Computed values

| crystal | space group | case | theory | result |
|---|---|---|---|---|
| yttrium disulfide | #12 | (010) slab, thickness t = 4.3 Å | HSE06 | nearest-neighbor distance averaged over all atoms 2.416 angstrom; film thickness (nucleus to nucleus) 2.794 angstrom; shortest interatomic contact 2.099 angstrom |
| Ca4AgCuN2 | Amm2 | (010) surface, 5.3 Å film | r2SCAN | nearest-neighbor distance averaged over all atoms 2.358 angstrom; film thickness (nucleus to nucleus) 3.776 angstrom; shortest interatomic contact 2.209 angstrom |
| NbW | - | (010) surface slab, t_film ≈ 11 Å, surface ∥ parent {100}_cubic, outermost W → Re | PBEsol | nearest-neighbor distance averaged over all atoms 2.616 angstrom; vertical height h between the lowest and highest atoms 9.594 angstrom; distance from a substituent to the closest unsubstituted atom of the slab 2.467 angstrom |
| MgAu4Zn2Al | R-3m | (10-10) surface, 3.9 Å film | r2SCAN | nearest-neighbor distance averaged over all atoms 2.652 angstrom; film thickness (nucleus to nucleus) 3.251 angstrom; shortest interatomic contact 2.533 angstrom |
| Ir₃Ru | #123 | (110) slab, thickness t = 9.5 Å | r2SCAN | nearest-neighbor distance averaged over all atoms 2.629 angstrom; film thickness (nucleus to nucleus) 7.512 angstrom; shortest interatomic contact 2.598 angstrom |
| AsIrTe | #31 | (100) slab, thickness t = 13.8 Å | r2SCAN | nearest-neighbor distance averaged over all atoms 2.481 angstrom; film thickness (nucleus to nucleus) 12.24 angstrom; shortest interatomic contact 2.353 angstrom |
| Ba6IrPt | R-3 | (11-20) surface, 11.4 Å film | r2SCAN | nearest-neighbor distance averaged over all atoms 2.983 angstrom; film thickness (nucleus to nucleus) 10.37 angstrom; shortest interatomic contact 2.770 angstrom |
| C₂Ta₂Ti | #15 | (110) slab, thickness t = 8.8 Å | r2SCAN | nearest-neighbor distance averaged over all atoms 2.086 angstrom; film thickness (nucleus to nucleus) 7.521 angstrom; shortest interatomic contact 2.047 angstrom |
| CdS₃Zn₂ | #36 | (110) slab, thickness t = 17.5 Å | r2SCAN | nearest-neighbor distance averaged over all atoms 2.342 angstrom; film thickness (nucleus to nucleus) 15.91 angstrom; shortest interatomic contact 2.239 angstrom |
| LuPb₂ | #139 | (101) slab, thickness t = 3.6 Å | r2SCAN | nearest-neighbor distance averaged over all atoms 3.274 angstrom; film thickness (nucleus to nucleus) 2.407 angstrom; shortest interatomic contact 3.220 angstrom |
| Ag₃CaIn | #107 | (100) slab, thickness t = 10.3 Å | r2SCAN | nearest-neighbor distance averaged over all atoms 2.830 angstrom; film thickness (nucleus to nucleus) 8.650 angstrom; shortest interatomic contact 2.668 angstrom |
| ordered LaAs₀.₅Sb₀.₅ | - | (110) surface slab, t_film ≈ 9 Å, surface ∥ parent {100}_cubic, outermost La → Y | PBEsol | nearest-neighbor distance averaged over all atoms 2.981 angstrom; vertical height h between the lowest and highest atoms 6.451 angstrom; distance from a substituent to the closest unsubstituted atom of the slab 2.810 angstrom |
| L21 AlCu₂Mn | - | (110) slab, thickness t = 4.1 Å | PBEsol | nearest-neighbor distance averaged over all atoms 2.502 angstrom; film thickness (nucleus to nucleus) 2.203 angstrom; shortest interatomic contact 2.493 angstrom |
| Cr3C | Pnma | (001) surface, 6.7 Å film | r2SCAN | nearest-neighbor distance averaged over all atoms 1.980 angstrom; film thickness (nucleus to nucleus) 5.204 angstrom; shortest interatomic contact 1.916 angstrom |
| ZrCd3 | Pm-3m | (111) surface, 7.5 Å film | r2SCAN | nearest-neighbor distance averaged over all atoms 3.058 angstrom; film thickness (nucleus to nucleus) 5.074 angstrom; shortest interatomic contact 3.036 angstrom |
| Bi₂MgSn | #122 | (110) slab, thickness t = 11.9 Å | r2SCAN | nearest-neighbor distance averaged over all atoms 2.880 angstrom; film thickness (nucleus to nucleus) 10.54 angstrom; shortest interatomic contact 2.809 angstrom |
| RhSnZn | #216 | (110) slab, thickness t = 4.3 Å | r2SCAN | nearest-neighbor distance averaged over all atoms 2.484 angstrom; film thickness (nucleus to nucleus) 2.534 angstrom; shortest interatomic contact 2.415 angstrom |
| Mg4Ag3 | I4/mmm | (100) surface, 8.3 Å film | r2SCAN | nearest-neighbor distance averaged over all atoms 2.813 angstrom; film thickness (nucleus to nucleus) 6.853 angstrom; shortest interatomic contact 2.793 angstrom |
| AuInPd₄ | #12 | (010) slab, thickness t = 3.9 Å | r2SCAN | nearest-neighbor distance averaged over all atoms 2.743 angstrom; film thickness (nucleus to nucleus) 1.964 angstrom; shortest interatomic contact 2.732 angstrom |
| Au3Ag2CuIn2 | Cm | (010) surface, 6.0 Å film | PBEsol | nearest-neighbor distance averaged over all atoms 2.666 angstrom; film thickness (nucleus to nucleus) 6.034 angstrom; shortest interatomic contact 2.486 angstrom |
| AlAs₃In₂ | #36 | (110) slab, thickness t = 8.2 Å | HSE06 | nearest-neighbor distance averaged over all atoms 2.498 angstrom; film thickness (nucleus to nucleus) 7.824 angstrom; shortest interatomic contact 2.405 angstrom |
| ruthenium diselenide | #12 | free-standing 2D crystal, number of layers: 2 | r2SCAN+D3(BJ) | nearest-neighbor distance averaged over all atoms 2.435 angstrom; vertical height h between the lowest and highest atoms 9.337 angstrom; mean layer spacing 5.860 angstrom |
| CaSn₂Te₃ | #164 | (112̄0) slab, thickness t = 8.9 Å | HSE06 | nearest-neighbor distance averaged over all atoms 2.977 angstrom; film thickness (nucleus to nucleus) 7.104 angstrom; shortest interatomic contact 2.933 angstrom |
| F₆Li₂Nb | #162 | (101̄0) slab, thickness t = 8.6 Å | r2SCAN | nearest-neighbor distance averaged over all atoms 1.934 angstrom; film thickness (nucleus to nucleus) 6.994 angstrom; shortest interatomic contact 1.853 angstrom |